Simulation summary

formula  case  functional  result
WHBr4 + H2 → WH2Br3 + HBr TS (protolysis, gas phase)  doublet pathway  ωB97X-V  H···Br separation in the nascent bond 1.65 Å; H–Br Mayer bond order (forming bond) 0.52
intermediate local minimum on the potential energy surface of the gas-phase protolysis Ta(OH)2Br3 + H2O → Ta(OH)3Br2 + HBr  2S + 1 = 1, sole reacting bonds: old H-O, new Ta-O  ωB97X-D3(BJ)  separation of the hydrogen and bromine atoms between which the reaction forms a bond 2.05 Å; MBO(H–Br) for the bond formed during the reaction 0.27
Ta(CH3O)Br4 + CH3OH → Ta(CH3O)2Br3 + HBr TS (protolysis, gas phase)  singlet PES  ωB97X-D3(BJ)  H···Br separation in the nascent bond 1.52 Å; H–Br Mayer bond order (forming bond) 0.75
the reactant complex of the gas-phase protolysis WBr5 + HCOOH → W(HCOO)Br4 + HBr  doublet  ωB97X-D3(BJ)  separation of the hydrogen and bromine atoms between which the reaction forms a bond 2.15 Å; MBO(H–Br) for the bond formed during the reaction 0.16